First-principles data

DFT (r2SCAN) predicts that InSb3Se2Te4 [Imm2] has an E_form of -0.05 eV atom⁻¹. LAK predicts that Al5Co4Mo [P4/mmm] (remark: doubtful: it includes the strain energy of another functional's geometry) has an E_form of -0.35 eV atom⁻¹.